Calculated properties

RaRh2Si2 (I4/mmm) / DFT (r2SCAN) / magnetic moment 0.00 μ_B/atom